DFT results

Compound	Symmetry	Functional	Atomic volume [Å³ per atom]
Ti₂PbBaO₆	P4mm	SevenNet-0 (machine-learned potential)	13